According to r2SCAN, a Zn atom (bonded to 4 O at 1.87 to 2.10 Å) in a-InGaZnO4 at a low density of 4.75 g/cm³ (sample 2, generated by quenching, no defect introduced) (remark: such values missed their lab check; a learned potential made the glass) has a quadrupole coupling C_Q of ⁶⁷Zn of 19.3 MHz and a field-gradient asymmetry η of 0.88.